Calculated properties

r2SCAN run on Al2Ti7O15 in C2/m finished: E_form = -3.26 eV/atom
r2SCAN run on CaSc2O4 in Fd-3m finished: modulus of rigidity (G) = 52 GPa, Young's modulus = 139 GPa
r2SCAN+rVV10 run on (110)-oriented TiOF surface in P4/mmm finished: E_surf = 1.17 J/m²
HSE06 run on Mg4Te3S in Pmm2 finished: computed direct gap Eg^dir = 2.72 eV, density ρ = 3.47 g/cm3, decomposition energy ΔEd (compound minus competing phases) = 37 meV atom⁻¹
r2SCAN run on ZnTeO4 in P2/c finished: aa component of the lattice thermal conductivity tensor at room temperature (BTE with r2SCAN force constants) = 6.33 W/(m K), κ_lat,b (300 K, BTE, r2SCAN) = 5.39 W/(m K), phonon thermal conductivity along the c axis at room temperature from r2SCAN Boltzmann transport calculations = 6.96 W/(m K), phonon mean-free-path at a normalised accumulated thermal conductivity of 0.5 at room temperature (Peierls–Boltzmann equation, r²SCAN) = 29.2 nm, isotropic average of the lattice thermal conductivity tensor at room temperature without isotopic disorder (phonon Boltzmann equation, r2SCAN meta-GGA) = 6.36 W/(m K), τ_4ph⁻¹/τ_tot⁻¹ for heat-carrying modes (r2SCAN-BTE, T = 300 K) = 9.3 %
r2SCAN+rVV10 run on (0001)-oriented NbMoS4 surface in R3m finished: E_surf = 0.21 J/m²
HSE06 run on TiSn2O6 in P42/mnm finished: cell volume per atom = 11.4 Å^3/atom
Eliashberg theory (on r2SCAN's linear response, with PBEsol's spin-orbit correction) run on TiSnSi in C2/c finished: r2SCAN electronic specific heat coefficient γ, including any spin-orbit correction = 3.77 mJ/(mol K²), anisotropic Eliashberg Tc (r2SCAN, with any spin-orbit correction) = 0.3 K, electron-phonon coupling parameter λel-ph = 0.40, isotropic Eliashberg Tc = 0.2 K, intrinsic London penetration depth from r²SCAN, with any correction for spin-orbit coupling = 51 nm, clean-limit coherence length (r2SCAN, with any SOC correction) = 2477 nm
r2SCAN, from the optical spectrum run on Ni7GaAs2 in I4/mmm finished: free-carrier plasma frequency ωp = 4.18 eV
r2SCANh run on Sm3CuGeS7 in P63 finished: low-frequency dielectric constant = 14.7
r2SCAN run on (001)-oriented Fe7GaAl4 surface in Cm finished: E_surf = 1.96 J/m²
r2SCAN+rVV10 run on Ga2SbAs in I-42d finished: E_form = -0.31 eV/atom